DFT results

Compound; Symmetry; Functional; Mean distance from the V site to its 6 nearest neighbours [Å]
monoclinic S3 Se1 Sn1 V1; #6; r²SCAN+D3(BJ); 2.436